Ba2AlIr3O12 (No. 166) / DFT (r2SCAN) / occupation n_5p per Ba atom: 5.9 / centroid of the occupied Ba 5p PDOS (E_F = 0): -12.56 eV / occupation n_3p per Al atom: 0.6 / centroid of the occupied Al 3p PDOS (E_F = 0): -5.57 eV / occupation n_5d per Ir atom: 6.1 / centroid of the occupied Ir 5d PDOS (E_F = 0): -4.96 eV
Pt6Ge5 (P21/m) / DFT (r2SCAN) / mean atomic volume: 16.6 Å³ per atom
TiMo2C2 (C2/c) / DFT (r2SCAN) / EFG tensor eigenvalue V_zz for Ti: -2.48 ×10²¹ V/m² / Ti quadrupolar asymmetry parameter η_Q: 0.26 / magnitude of e²qQ/h at the Ti site: 14.8 MHz / highest NQR transition frequency for Ti: 3.15 MHz / EFG tensor eigenvalue V_zz for C: -0.31 ×10²¹ V/m² / C quadrupolar asymmetry parameter η_Q: 0.58
La6CoNiSn2 (No. 139) / DFT (r2SCAN) / mean atoms-in-molecules (AIM) basin volume for La: 26.4 Å3 / mean atoms-in-molecules (AIM) basin volume for Co: 19.9 Å3 / mean atoms-in-molecules (AIM) basin volume for Ni: 21.2 Å3 / mean atoms-in-molecules (AIM) basin volume for Sn: 52.4 Å3
La2NiPN (P21/m) / DFT (r2SCAN) / mean atomic volume: 19.5 Å³ per atom
La2Mo2O9 (P1) / DFT (r2SCAN) / E(VB) − E(VB−1): 0.11 eV
Sc2Mg3Ni2 (No. 65) / DFT (r2SCAN) / minimum Ni–Ni interatomic distance: 2.43 Å / distance between the nearest scandium and nickel atoms: 2.61 Å / distance between the nearest magnesium and nickel atoms: 2.71 Å / minimum Mg–Mg interatomic distance: 3.10 Å
Ca3Ti2Si4O14 (C2/c) / r2SCAN+U / n-type DOS effective mass: 4.6 m0 / effective conduction band density of states (300 K): 2.5e+20 per cm³ / energy separation to the next conduction band of the same spin: 0.12 eV / energy of the opposite-spin conduction band minimum above the CBM: 0.59 eV / hole effective mass: 6.5 m0 / hole DOS mass m_dh: 6.1 m0
LaSbF8 (P21/m) / DFT (r2SCAN) / elastic stiffness C11: 36.9 GPa / elastic stiffness C12: 21.2 GPa / elastic stiffness C13: 24.2 GPa / elastic stiffness C22: 59.8 GPa / elastic stiffness C23: 25.8 GPa / elastic stiffness C33: 65.4 GPa
Ba3AuBi3 (Imm2) / r2SCAN+rVV10 / mean Bader charge on barium atoms: 1.26 e / mean Bader charge on gold atoms: -0.95 e / mean Bader charge on bismuth atoms: -0.95 e
MgGa6Sn (No. 38) / DFT (r2SCAN) / unscreened free-carrier plasma energy ħω_p: 8.52 eV / minimum unscreened plasma energy over polarizations: 7.60 eV / lowest plasmon energy: 13.50 eV / −ε_1/ε_2 at 633 nm: 1.9 / total solar absorptance of an opaque surface: 11 % / luminous transmittance of a 10 nm thick film: 10 %
Ni2Mn3Nb(PO4)6 (No. 1) / r2SCAN+U / occupation n_3p per P atom: 1.0 / P 3p-band center vs. VBM (occupied states): -6.18 eV / occupation n_2p per O atom: 5.0 / O 2p-band center vs. VBM (occupied states): -4.03 eV